Calculated properties

Ru2RhPt (P2/m) was studied in SevenNet-l3i5 (machine-learned potential), where its polycrystalline shear modulus in the Voigt-Reuss-Hill approximation equals 81.27 GPa, its Young's modulus E in the Hill approximation equals 221.8 GPa, its Voigt-Reuss-Hill Poisson ratio ν_VRH equals 0.364, its longitudinal sound velocity vl (polycrystalline) equals 5.144 km s⁻¹, its polycrystalline shear wave velocity equals 2.377 km s⁻¹ and its Debye temperature ΘD from the average sound velocity equals 327.4 K.